DFT results

β-Si3N4(0001) with 6.0 OH and 6.0 NH per nm², carrying the product of O-H* + MoCp2H2 → O-MoH(C5H5)2* + H2, reaction MoH(C5H5)2* + H2 → MoH2(C5H5)2* + H* (with that H on an atom that held the fragment, and then MoC10H12 leaves to the gas), in-plane cell area 1.50 nm² | r2SCAN+rVV10 (remark: the slab has a lower form) | length of the new H-O bond in the product 0.98 Å | length of the new Mo-H bond in the product 1.69 Å
model Ru native oxide: disordered RuO2 overlayer on Ru(0001), 3.8 OH per nm², reaction C4H9S* → C4H8 + S* + H* at a full inhibitor layer of butanethiol (bound by BuSH + OH* → C4H9S* + H2O; 3.8 per nm²), in-plane cell area 1.57 nm² | r2SCAN+rVV10 (remark: one patch of a glass that a learned potential made) | length of the new H-O bond in the product 0.97 Å
Si(100)-(2×1), with one H on each dimer atom, carrying the product of RuO4 → RuO3* + O* (with further changes of bonds, opening one of the surface's Si-Si bonds, with one of its O inserted into a bond of the surface), reaction RuO(μ-O)2* + H2 → RuH(OH)(μ-O)2*, 1.18 nm² cell | r2SCAN+rVV10 (remark: other bonds change too; the precursor's own reaction is doubtful; the reference surface relaxed to a lower form; the surface rearranged as it relaxed) | length of the new H-O bond in the product 0.96 Å | length of the new Ru-H bond in the product 1.60 Å
a-HfO2 with a surface OH coverage of 6.7 per nm², reaction C8H11O2Si* + H2O → C8H12O3Si + H* at a full inhibitor layer of trimethoxy(phenyl)silane (bound by SiPh(OMe)3 + H* → SiC8H11O2* + CH4O; 2.5 per nm²), in-plane cell area 1.19 nm² | r2SCAN+rVV10 (remark: one patch of a glass that a learned potential made) | length of the new H-O bond in the product 0.96 Å
amorphous Al2O3 surface with an OH density of 7.2 nm⁻² and chemisorbed O-Ru(EtCp)* formed when Ru(EtCp)(dmpd) reacts at O-H* and releases Hdmpd, reaction Ru(EtCp)* + H2 → RuH(EtCp)* + H* (with that H on an atom that held the fragment), in-plane cell area 1.11 nm² | r2SCAN+rVV10 (remark: one patch of a glass that a learned potential made; the slab has a lower form) | length of the new H-O bond in the product 0.97 Å | length of the new Ru-H bond in the product 1.67 Å
amorphous TiO2 with an OH density of 4.1 nm⁻² and an adsorbed O-Ru(dmpd)* left by O-H* + Ru(dmpd)2 with loss of Hdmpd, reaction Ru(dmpd)* + H2 → RuH(dmpd)* + H* (with that H on an atom that held the fragment), in-plane cell area 1.46 nm² | r2SCAN+rVV10 (remark: one patch of a glass that a learned potential made; the precursor's own reaction is doubtful) | length of the new H-O bond in the product 0.96 Å | length of the new Ru-H bond in the product 1.63 Å
wurtzite CoO(0001) with 5.7 bridging OH per nm² (a model of cobalt's native oxide), reaction Mo(PhEt)2 → C16H19Mo* + H* (by C-H scission; Mo(PhEt)2 = bis(ethylbenzene)molybdenum), 1.40 nm² cell | r2SCAN+rVV10 | length of the new H-O bond in the product 0.99 Å | length of the new C-Co bond in the product 2.04 Å